Computed values

| crystal | space group | system | theory | calculated band gap [eV] | experiment |
|---|---|---|---|---|---|
| scandium gallium nitride Sc₂GaN₃ | No. 164 | +1% isotropic strain within the (0001) plane | PBEsol | 0.71 | - |
| Nb₄VRu intermetallic | No. 123 | - | PBEsol | 0.00 | - |
| Rb2SBr4I2 | C2/m | - | HSE06 | 1.61 | - |
| Sr2TeBr2 | R-3m | +1.5% uniaxial strain along [0001] | DD-RSH-CAM | 4.83 | - |
| CsNa2Sc3Se6 | Cm | - | r2SCAN | 1.79 | - |
| AuBiOSe | No. 129 | - | r²SCAN+D3(BJ) | 0.33 | - |
| Cu2TiSTe2 | C2/m | - | HISS+SOC | 0.75 | - |
| rock-salt SrO | Fm-3m | +2.25% uniaxial strain along [001] | LDA | 3.08 | unstrained SrO (Fm-3m): band gap 5.7 eV |